When Be2AlPN4 (Pmn2_1) is calculated with DFT-r2SCAN, the K_0 is 229 GPa. When platinum(II) sulfate (Im-3m) is calculated with DFT-r2SCAN, the K_0 is 41 GPa. When V4Mo2O13 (P1) is calculated with r2SCAN+U, the K_0 is 69 GPa. When Sr2Mn3ZnGe4 (P-4m2) is calculated with DFT-r2SCAN, the K_0 is 62 GPa. When Ti3Ta3Mn6Ge5Si (P-62m) is calculated with DFT-r2SCAN, the K_0 is 143 GPa. We ran DFT-r2SCAN on Cd2SnGeP4 (I-4) and found that its K_0 is 69 GPa. We ran DFT-r2SCAN on Ca3TiRh4Sn12 (P4_2/mcm) and found that its K_0 is 78 GPa. When BiCrO4 (I4_1md) is calculated with r2SCAN+U, the K_0 is 181 GPa.